Calculations on a (100) film of Sc5SiSe4 (about 9 Å thick ({310} on the underlying cubic axes), with Te for the outermost Se) with WC yield an electronic density of states near the Fermi level (within about 0.2 eV) of 0.487 states/eV per atom.